Relaxed structures from a DFT study of the gas-phase abstraction Pt(MeCp)(CH3)3 + Br → Pt(MeCp)(CH2)(CH3)2 + HBr

They can include metastable forms and fragments. Learned potentials proposed many of the starting structures.

The reactants' complex (1 Br, 9 C, 16 H and 1 Pt atoms, doublet), relaxed in ωB97X-D3(BJ):
27
pbc="F F F"
Pt 1.355 -0.258 -0.214
C 0.081 -0.986 -1.631
H 0.249 -2.077 -1.691
H -0.968 -0.811 -1.352
H 0.259 -0.555 -2.627
C 2.808 -0.215 -1.615
H 3.319 -1.189 -1.521
H 3.527 0.582 -1.381
H 2.421 -0.1 -2.636
C 0.757 1.552 -0.886
H 1.086 2.26 -0.112
H -0.334 1.562 -1.002
H 1.233 1.787 -1.845
C -2.4 1.563 1.196
H -3.401 1.47 0.751
H -1.823 2.312 0.63
H -2.511 1.961 2.22
C -1.687 0.255 1.228
C -0.296 0.077 1.668
H 0.315 0.837 2.155
C -0.006 -1.276 1.599
H 0.871 -1.761 2.034
C -1.213 -1.963 1.116
H -1.292 -3.038 0.944
C -2.207 -1.015 0.9
H -3.21 -1.206 0.517
Br 3.073 0.234 1.557
